At the r²SCAN + spin-orbit coupling level, holes in beta-Hg$_{3}$K$_{2}$Ge$_{2}$S$_{8}$ shows a highest power factor over relaxation time (300 K) of 3.6 ×10¹⁰ W/(m K² s), a highest power factor over relaxation time (600 K) of 8.7 ×10¹⁰ W/(m K² s) and a highest power factor over relaxation time (900 K) of 14 ×10¹⁰ W/(m K² s).

At the r²SCAN + spin-orbit coupling level, n-type carriers in tetragonal BiInPt$_{2}$Ti$_{2}$ (space group I$\bar{4}$2d) (remark: The undoped crystal's own electrons and holes change the coefficient by 10 μV/K or more up to 10¹⁸ per cm³ at 600 K and up to 10²⁰ at 900 K, and the second set's often at heavier doping and lower temperature too. Those values, of which some even have their sign reversed, hang on the gap, and on giving electrons and holes the same relaxation time) shows a highest power factor over relaxation time (300 K) of 18 ×10¹⁰ W/(m K² s), a highest power factor over relaxation time (600 K) of 28 ×10¹⁰ W/(m K² s) and a highest power factor over relaxation time (900 K) of 30 ×10¹⁰ W/(m K² s).

At the r²SCAN + spin-orbit coupling level, n-type carriers in cubic BeCd$_{3}$Te$_{4}$ (space group P$\bar{4}$3m) shows a highest power factor over relaxation time (300 K) of 1.4 ×10¹⁰ W/(m K² s), a highest power factor over relaxation time (600 K) of 6.1 ×10¹⁰ W/(m K² s) and a highest power factor over relaxation time (900 K) of 18 ×10¹⁰ W/(m K² s).

At the r²SCAN + spin-orbit coupling level, holes in Ba2La2O5 (space group Pnma) shows a highest power factor over relaxation time (300 K) of 28 ×10¹⁰ W/(m K² s), a highest power factor over relaxation time (600 K) of 45 ×10¹⁰ W/(m K² s) and a highest power factor over relaxation time (900 K) of 53 ×10¹⁰ W/(m K² s).

At the HSE06 + spin-orbit coupling level, holes in tetragonal VTa$_{9}$O$_{25}$ (space group I$\bar{4}$) (remark: The holes are so heavy that they may hop rather than move in bands, which the calculation assumes) shows a highest power factor over relaxation time (300 K) of 3.5 ×10¹⁰ W/(m K² s), a highest power factor over relaxation time (600 K) of 8.0 ×10¹⁰ W/(m K² s) and a highest power factor over relaxation time (900 K) of 11 ×10¹⁰ W/(m K² s).

At the HSE06 + spin-orbit coupling level, holes in GaH2(BH4) (space group C2/c) shows a highest power factor over relaxation time (300 K) of 10 ×10¹⁰ W/(m K² s), a highest power factor over relaxation time (600 K) of 22 ×10¹⁰ W/(m K² s) and a highest power factor over relaxation time (900 K) of 28 ×10¹⁰ W/(m K² s).

At the r²SCAN + spin-orbit coupling level, holes in trigonal Ac$_{2}$O$_{3}$ (space group P$\bar{3}$m1) shows a highest power factor over relaxation time (300 K) of 29 ×10¹⁰ W/(m K² s), a highest power factor over relaxation time (600 K) of 43 ×10¹⁰ W/(m K² s) and a highest power factor over relaxation time (900 K) of 46 ×10¹⁰ W/(m K² s).

According to r²SCAN + spin-orbit coupling, n-type carriers in orthorhombic BaTe$_{2}$O$_{6}$ (space group Cmcm) has a highest power factor over relaxation time (300 K) of 5.0 ×10¹⁰ W/(m K² s), a highest power factor over relaxation time (600 K) of 14 ×10¹⁰ W/(m K² s) and a highest power factor over relaxation time (900 K) of 23 ×10¹⁰ W/(m K² s).